First-principles data

- F6 Mn1 Na1 Rb2, (100) slab, approximately 12 Å thick, with H on the outermost F sites: HSE12 calculated electronic band gap 0.2 eV
- ordered Ba0.5Sr0.5MnF6 [R-3m]: DFT-HSE06 largest local spin magnetic moment μ_spin 2.670 μ_B
- Mg1 N6 [Fddd]: DFT-r2SCAN (remark: doubtful) CBM effective mass 3.17 m_0
- Au1 N1 Sr2(11-20) [R-3m], film thickness 3.8 Å: rev-vdW-DF2 ionization potential 2.8 eV
- CaLa2Pt2PdSn3 [Amm2]: DFT-PBEsol lowest zone-centre optic mode frequency (negative when imaginary) 73.11 cm-1
- Ti6CuAlGa [P-6]: HSE12 cell volume per atom 16 Å3/atom
- Ge2 La1 Pd1 Si1(100) [I4mm], film thickness 11.1 Å: DFT-PBEsol γ_surf 1.0 J/m^2
- pyrite-type PdN2 [Pa-3], Sb substituting for Pd, 1 in 8: DFT-r2SCAN (remark: doubtful: the k-mesh, or the interpolation on it, may be too coarse) lattice parameter a 4.958 angstrom, average distance from the dopant site to its 6 nearest neighbors 2.219 angstrom, relative change in volume per atom -5.364 %
- Mg1 S2 Se1 Zn2 [P3m1], neutral vacancy on the Mg sublattice (V_{Mg}) (next to 4 S), periodic cell with 48 atoms: DFT-r2SCAN (remark: doubtful: the moment doesn't fit the electron count, so bands are partly filled on this k-mesh) net μ_spin per cell 1.566 μ_B, largest local spin magnetic moment μ_spin 0.284 μ_B
- Co2 Ga3 Sr1 [Cmcm], neutral interstitial Co (Co_{i}), 24-site supercell, all Δμ = 0 relative to the elemental phases: PET-OMat-S (machine-learned potential) energy of formation 2.1 eV
- Ag3 In1 [C2/m], substitutional Sn on the In site (Sn_{In}), 1 out of 8: WC (remark: doubtful: it includes the strain energy of another functional's geometry) substitutional energy 0.2 eV
- SrNiGe2 [Cmmm], (100) surface, 10.3 Å film: DFT-HSE06 calculated electronic band gap 0.0 eV